Calculated properties

O vacancy with added H and OH near the interface of SiO2 on Si(001) (model 3), 0.4 Å into the a-SiO$_2$ from interface 1 | HSE06 (remark: one site in one model; a lower structure may be missing; its depth differs with its charge; not checked against measurements) | passivation energy with atoms taken from or released to H$_2$ and O$_2$ molecules, E$_F$ at mid-gap of Si (negative exothermic) -3.74 eV | passivation reaction energy (negative if exothermic) from H2O (Fermi level at mid-gap of Si) -1.13 eV